Simulation summary

Within r2SCAN, monoclinic Sn₂CuCa₈ (C2/m, #12) is found to have a Bader partial charge averaged over Ca sites of 1.15 e, a Bader partial charge averaged over Cu sites of -3.61 e and a Bader partial charge averaged over Sn sites of -2.81 e.